When Ba2HgThS5 (Cmc21) is calculated with r²SCAN+rVV10, the electric field gradient Vzz at Th is 14.8 ×10²¹ V/m², the ηQ(Th) is 0.45, the modulus of the thorium nuclear quadrupole coupling e²Qq/h is 1115 MHz and the highest zero-field quadrupole resonance frequency of the Th nuclei is 322 MHz. We ran r²SCAN+rVV10 on La2GeS5 (#14) and found that its electric field gradient Vzz at Ge is 6.15 ×10²¹ V/m², its ηQ(Ge) is 0.70, its modulus of the germanium nuclear quadrupole coupling e²Qq/h is 29.2 MHz and its highest zero-field quadrupole resonance frequency of the Ge nuclei is 4.66 MHz. When FeYB2 (#62) is calculated with r2SCAN, the electric field gradient Vzz at Y is -3.93 ×10²¹ V/m², the ηQ(Y) is 0.88, the electric field gradient Vzz at Fe is 3.26 ×10²¹ V/m², the ηQ(Fe) is 0.74, the electric field gradient Vzz at B is -0.40 ×10²¹ V/m² and the ηQ(B) is 0.38. When NiNb2Se4 (#12) is calculated with r2SCAN, the electric field gradient Vzz at Ni is -5.27 ×10²¹ V/m², the ηQ(Ni) is 0.30, the modulus of the nickel nuclear quadrupole coupling e²Qq/h is 20.7 MHz, the highest zero-field quadrupole resonance frequency of the Ni nuclei is 10.5 MHz, the electric field gradient Vzz at Nb is 2.33 ×10²¹ V/m² and the ηQ(Nb) is 0.87. When Sn2CuNi9 (#123) is calculated with r2SCAN, the electric field gradient Vzz at Cu is 0.45 ×10²¹ V/m², the ηQ(Cu) is 0.00, the modulus of the copper nuclear quadrupole coupling e²Qq/h is 2.38 MHz, the highest zero-field quadrupole resonance frequency of the Cu nuclei is 1.19 MHz and the electric field gradient Vzz at Sn is 0.00 ×10²¹ V/m². When RuCr3Nb2 (#194) is calculated with r2SCAN, the electric field gradient Vzz at Nb is -1.48 ×10²¹ V/m², the ηQ(Nb) is 0.73, the modulus of the niobium nuclear quadrupole coupling e²Qq/h is 11.4 MHz, the highest zero-field quadrupole resonance frequency of the Nb nuclei is 1.82 MHz, the electric field gradient Vzz at Cr is -2.07 ×10²¹ V/m² and the ηQ(Cr) is 0.78. When ZnSnS3O12 (#161) is calculated with r2SCAN, the electric field gradient Vzz at Zn is 0.42 ×10²¹ V/m², the ηQ(Zn) is 0.00, the modulus of the zinc nuclear quadrupole coupling e²Qq/h is 1.25 MHz, the highest zero-field quadrupole resonance frequency of the Zn nuclei is 0.376 MHz, the electric field gradient Vzz at Sn is 0.77 ×10²¹ V/m² and the ηQ(Sn) is 0.00. When CuNiBaGe (#160) is calculated with r2SCAN, the electric field gradient Vzz at Ba is -19.1 ×10²¹ V/m², the ηQ(Ba) is 0.00, the modulus of the barium nuclear quadrupole coupling e²Qq/h is 109 MHz, the highest zero-field quadrupole resonance frequency of the Ba nuclei is 54.5 MHz, the electric field gradient Vzz at Ni is 2.81 ×10²¹ V/m² and the ηQ(Ni) is 0.00.